Computed values

Crystal & Symmetry & System & Theory & Migration barrier [eV] \\
\hline
Ru$_{7}$B$_{3}$ & P6$_{3}$mc & $\mathrm{V_{Ru}}$ migration, path: the easiest & r2SCAN on a learned potential's paths & 2.32 \\